- KInO2 (P63/mmc): HSE06 calculated VBM–CBM gap 3.72 eV
- lithium chromite (Cmcm): DD-r²SCANH calculated VBM–CBM gap 5.11 eV
- Al3InN2PAs (Pmm2): HSE06 calculated VBM–CBM gap 0.00 eV
- Sc2PBi (P63/mmc), at 2 GPa: HISS calculated VBM–CBM gap 0.00 eV
- Cd2Mg2S3Se (Pmm2), at 3 GPa: HSE06 calculated VBM–CBM gap 2.99 eV
- Ag3SF (R3): HSE06 calculated VBM–CBM gap 1.51 eV
- CaNi2PdZn2 (P-3m1): PBEsol+DMFT calculated VBM–CBM gap 0.00 eV
- CaLuLiS3 (C2/m): r²SCAN+rVV10 calculated VBM–CBM gap 1.87 eV